r²SCAN+rVV10 with HSE06 band edges run on PbI2 on HfS2 (remark: this method failed a lab check: barrier for holes) finished: hole barrier from the lower sheet into the upper = -0.103 eV
r²SCAN run on AgIr₂Sc₄ (space group R3̄m), Ir-193 Moessbauer spectrometry finished: quadrupole splitting (Ir) = 0.61 mm/s, field gradient Vzz (Ir) = 3.99 ×10²¹ V/m², field gradient's asymmetry (Ir) = 0.00
r²SCAN + SOC run on Pt₉V₂Ti (space group P4/mmm) finished: orbital moments (spins along c, Ti) = -0.017 μB, orbital moments (spins along a, Ti) = -0.017 μB
HSE06 + SOC run on ZnIr₂B₂ (space group I4/mmm), p-type carriers finished: Seebeck coefficient at 600 K (doping 1e+18 per cm³) = 21 μV/K, Seebeck coefficient at 600 K (doping 1e+19 per cm³) = 21 μV/K, Seebeck coefficient at 600 K (doping 1e+20 per cm³) = 25 μV/K, Seebeck coefficient at 600 K (doping 1e+21 per cm³) = 32 μV/K
r²SCAN+rVV10 run on ordered Mg₀.₅Hg₀.₅Se (space group Pmn2₁) finished: quadrupole coupling size (Hg) = 11.3 MHz, highest NQR line (Hg) = 6.14 MHz
r²SCAN+rVV10 run on Cu₃TaSe₄ (100)/Ba₂OTe (001) finished: work of separation = 0.53 J/m², interface dipole = 1.43 eV
HSE06 + SOC run on C₄H₂KN₃O (space group P2₁/c), electrons as charge carriers (remark: The electrons are so heavy that they may hop rather than move in bands, which the calculation assumes) finished: Seebeck coefficient at 900 K (doping 1e+18 per cm³) = -778 μV/K, Seebeck coefficient at 900 K (doping 1e+19 per cm³) = -579 μV/K, Seebeck coefficient at 900 K (doping 1e+20 per cm³) = -380 μV/K, Seebeck coefficient at 900 K (doping 1e+21 per cm³) = -176 μV/K
r²SCAN run on Ca2Yb(BO3)2 (space group C2/m) finished: electrons per atom (filled shells, Yb 4f) = 13.8
r²SCAN + SOC run on VNb₃ (space group Fm3̄m) finished: magnetic anisotropy constant = -0.13 MJ/m³, magnetic anisotropy energy = -0.058 meV per magnetic atom
r²SCAN + SOC run on AlBa₃S₅ (space group I4/mcm) finished: magnetic anisotropy constant = -0.030 MJ/m³, magnetic anisotropy energy = -0.045 meV per magnetic atom
r²SCAN + SOC run on Bi₃SbSe₆ (space group P2₁/m) (remark: The undoped crystal's own electrons and holes change the coefficient by 10 μV/K or more up to 10¹⁸ per cm³ at 600 K and up to 10¹⁹ at 900 K, and the second set's often at heavier doping and lower temperature too. Those values, of which some even have their sign reversed, hang on the gap, and on giving electrons and holes the same relaxation time. r2SCAN usually makes a gap too narrow. HSE06 gives these bands a gap of 0.86 eV) finished: undoped Seebeck coefficient with scattering by density of states (300 K) = -1024 μV/K
r²SCAN + SOC run on Ru₂FeScC (space group P4/mmm) finished: orbital moments (spins along c, Fe) = 0.076 μB, orbital moments (spins along c, C) = 0.002 μB, orbital moments (spins along a, C) = -0.002 μB
r²SCAN run on Pt₅HfSi (space group P4/mmm) finished: field gradient Vzz (Hf) = -1.07 ×10²¹ V/m², quadrupole coupling size (Hf) = 87.1 MHz, highest NQR line (Hf) = 18.7 MHz
r²SCAN with HSE06 band edges run on CaTe₂O₅ (space group P2₁/c), La substituting for Ca (La_Ca), growth conditions giving the lowest defect formation energy finished: formation energy with Fermi level in mid gap = 0.13 eV
r²SCAN run on RuMg₂H₄ (space group Cmcm), at a temperature of 300 K finished: median lifetime (heat carriers) = 7.7 ps
r²SCAN + SOC run on IrPtCaO₆ (space group P3̄1c) (remark: may be wrong, to judge by measurements) finished: magnetic anisotropy constant = 28.7 MJ/m³
r²SCAN run on Al₈Ir₂Fe (space group Immm) finished: field gradient Vzz (Ir) = -11.8 ×10²¹ V/m², field gradient's asymmetry (Ir) = 0.41, quadrupole coupling size (Ir) = 232 MHz, highest NQR line (Ir) = 119 MHz
HSE run on Sn₀.₁₂₃Mg₀.₈₇₇O (space group Fm3̄m), chemically disordered alloy (remark: The cell didn't keep the structure that is given, since its atoms moved up to 1.1 Å from their sites and it was strained by 7%, so its values are those of a distorted form) finished: calculated band gap with spin-orbit coupling = 2.34 eV
r²SCAN + SOC run on Ni₁₅FeGe₄ (space group P4/mmm) finished: magnetic anisotropy constant = -0.15 MJ/m³, magnetic anisotropy energy = -0.035 meV per magnetic atom
r²SCAN run on InIr₂Ti₂ (space group P4/mbm), Ir-193 Moessbauer spectrometry finished: quadrupole splitting (Ir) = 1.67 mm/s, field gradient Vzz (Ir) = 10.6 ×10²¹ V/m², field gradient's asymmetry (Ir) = 0.35
HSE06 + SOC run on Ga₀.₈₁₂₅In₀.₁₈₇₅N/Ga₀.₉₃₇₅Al₀.₀₆₂₅N heterojunction, strained to ZnO (0001) (remark: this method failed a lab check: barrier for holes) finished: hole barrier from the first layer into the second = 0.139 eV
r²SCAN run on BiAuPd₆ (space group P4/mmm) finished: quadrupole coupling size (Bi) = 2.36 MHz, highest NQR line (Bi) = 0.393 MHz
HSE06 + SOC run on InAuS₂ (space group P6₃/mmc) finished: undoped carriers of each sign (900 K) = 1.1e+15 per cm³
r²SCAN+rVV10 run on NbAs (001)/Ti₂O₃ (112̄0) (remark: the work of separation and contact potential missed their lab checks) finished: work of separation = 1.03 J/m², contact potential = 0.59 eV
r²SCAN run on Hf7P4 (space group C2/m) finished: net spin moment (with spin-orbit coupling) = 0.46 μB per formula unit
r²SCAN+rVV10 run on Zn₂HgK₂Br₆ (space group P1̄) finished: quadrupole coupling size (Hg) = 69.0 MHz, highest NQR line (Hg) = 38.1 MHz
r²SCAN + SOC run on La2Mn2O3Se2 (space group I4/mmm) finished: orbital moments (spins along c, Mn) = 0.004 μB, orbital moments (spins along a, Mn) = 0.008 μB
r²SCAN run on YLa₂Ge₂ (space group C2/m) finished: field gradient Vzz (Y) = -4.81 ×10²¹ V/m², field gradient's asymmetry (Y) = 0.25
r²SCAN + SOC run on Fe₁₂Ti (space group I4/mmm) finished: orbital moments (spins along c, Ti) = -0.021 μB, orbital moments (spins along a, Ti) = -0.026 μB
r²SCAN + SOC run on CoMgY (space group P6̄2m) finished: orbital moments (spins along c, Y) = -0.003 μB, orbital moments (spins along a, Y) = -0.007 μB
optB88-vdW run on Li (space group Im-3m) finished: elastic constant C33 = 14.9 GPa
r²SCAN with HSE06 band edges run on ordered In₀.₅Ga₁.₅O₃ (space group P1̄), Fe substituting for Ga (Fe_Ga), 2i site at (0.42, 0.69, 0.82) finished: classical barrier to nonradiative capture (electron capture at charge +1) = 0.56 eV